Si [Fd-3m, No. 227], substitutional Mg on the Si site at the 90° Shockley partial dislocation, Burgers vector 1/6⟨112⟩, line along ⟨110⟩, glide plane (111), core structure: glide set, with the double-period reconstruction, one defect per 15.4 Å of line | HSE06 on r2SCAN geometries (remark: the same calculation in r2SCAN missed its lab check) | defect–dislocation interaction energy, attraction counted as positive, Fermi energy 0.09 eV above the valence band edge: 1.26 eV | defect–dislocation interaction energy, attraction counted as positive, Fermi energy 0.97 eV above the valence band edge: 1.04 eV
hydroxylated hexagonal La2O3(0001), with 10.0 OH per nm², reaction O-H* + ZrCp(NMe2)3 → O-Zr(C5H5)(NMe2)2* + HNMe2 (first ligand exchange), 1.20 nm² cell | r2SCAN+rVV10 | new Zr-O bond length in the product: 1.93 Å
strontium-doped Hf0.5Zr0.5O2, monoclinic P21/c polymorph, 3.12% cation-site substitution, 1.56% of O sites vacant as compensation, fully relaxed, single Zr16Hf15SrO63 SQS | PBEsol (remark: not checked against measurements) | shortest lattice parameter of the pseudocubic cell: 5.124 Å | intermediate edge length of the pseudocubic cell: 5.207 Å | longest pseudocubic lattice parameter: 5.297 Å
polar orthorhombic (Pca21) ZrO2 with Ba on 3.12% of the cation sites and compensating vacancies on 1.56% of the O sites, (001) film at 0% biaxial strain, one quasi-random Zr31BaO63 cell, single domain, axis 1 the long one and 3 along the polarization as counted from fluorite | r2SCAN (remark: not checked against measurements) | C11: 333 GPa | C22: 350 GPa | C33: 356 GPa | C23: 116 GPa | C13: 97 GPa | C12: 123 GPa